- Hf₂S (dihafnium sulfide) (#194): HSE06 hybrid DFT density of electronic states g(E) within roughly 0.2 eV on either side of the Fermi level 0.320 states/eV per atom
- Ta₂WRu₃ (#38): LAK density of electronic states g(E) within roughly 0.2 eV on either side of the Fermi level 0.722 states/eV per atom
- HfCu2Si2 (I4/mmm): GGA-PBEsol density of electronic states g(E) within roughly 0.2 eV on either side of the Fermi level 0.261 states/eV per atom, VRH shear modulus G 69.02 GPa, Young's modulus (Voigt–Reuss–Hill average) 181.2 GPa, elastic modulus C11 232.3 GPa, elastic modulus C12 121.2 GPa, elastic modulus C13 123.4 GPa
- Ga₂Al₃P₂N₃ (#160): HSE06 hybrid DFT density of electronic states g(E) within roughly 0.2 eV on either side of the Fermi level 0.031 states/eV per atom
- Co₃AgC (#221): HSEsol density of electronic states g(E) within roughly 0.2 eV on either side of the Fermi level 0.160 states/eV per atom, spin polarization near the Fermi level 16.82 %, max. atomic spin moment ms 1.980 Bohr magnetons
- In₂Al₂N₃Sb (#6), ε_biax = +3% in the (100) plane: HSE06 hybrid DFT density of electronic states g(E) within roughly 0.2 eV on either side of the Fermi level 0.081 states/eV per atom, E_strain 19.36 meV per atom, mean in-plane stress (negative in compression) 6.008 GPa
- CoPt₂NiSi₂ (#160): optB88-vdW density of electronic states g(E) within roughly 0.2 eV on either side of the Fermi level 0.360 states/eV per atom
- Hf₃CO₂ (#71), ε_biax = +2% in the (001) plane: GGA-PBEsol density of electronic states g(E) within roughly 0.2 eV on either side of the Fermi level 0.343 states/eV per atom, E_strain 8.651 meV per atom, mean in-plane stress (negative in compression) 5.591 GPa